The zirconium-oxygen pair (Zr_{Si}–O_{i}) in α-quartz SiO2 in P3221, no. 154 (charge -1, C1 symmetry, atom: the defect's O, with 1 Si, 1 O and 1 Zr as neighbours) was studied in r²SCAN, where its largest eigenvalue of the on-site force-constant matrix (all other atoms held fixed) equals 17.4 eV/Å², its middle eigenvalue of the on-site force-constant matrix with all other atoms held fixed equals 15.3 eV/Å² and its self-force constant along the softest principal axis with the rest of the lattice frozen equals 5.35 eV/Å².

The oxygen-hydrogen pair (O_{C}–H_{i}) in 4H-SiC (4H polytype, charge +1, C1 symmetry, atom: the defect's O, with 3 Si and 1 H as neighbours) was studied in r²SCAN (remark: the structure may be metastable in r2SCAN), where its largest eigenvalue of the on-site force-constant matrix (all other atoms held fixed) equals 21.7 eV/Å², its middle eigenvalue of the on-site force-constant matrix with all other atoms held fixed equals 16.4 eV/Å² and its self-force constant along the softest principal axis with the rest of the lattice frozen equals 8.06 eV/Å².